monoclinic hafnium dioxide (No. 14), Ba–In defect pair (BaHf–InHf) by r2SCAN (remark: the host may rearrange around Ba_Hf–In_Hf(-1); the host may rearrange around Ba_Hf(0)) => binding energy E_b (positive means attraction) for Ba_Hf⁰ + In_Hf¹⁻ -> (Ba_Hf-In_Hf)¹⁻ 0.87 eV
bixbyite indium sesquioxide (No. 206), C–H defect pair (C_O–Hᵢ) by r2SCAN (remark: C_O–H_i(+7) may not be converged; C_O(+6) may not be converged) => binding energy E_b (positive means attraction) for C_O⁶⁺ + Hᵢ¹⁺ -> (C_O-Hᵢ)⁷⁺ -1.52 eV
alpha-Al2O3 (R-3c), Ca on Al's site next to interstitial Cu by HSE06 (remark: Ca_Al–Cu_i(+3) may not be converged) => binding energy E_b (positive means attraction) for Ca_Al⁰ + Cuᵢ³⁺ -> (Ca_Al-Cuᵢ)³⁺ 0.66 eV
Si (elemental silicon), Sb–Sb defect pair (SbSi–SbSi) by r2SCAN => binding energy E_b (positive means attraction) for Sb_Si¹⁺ + Sb_Si¹⁺ -> (Sb_Si-Sb_Si)²⁺ -0.55 eV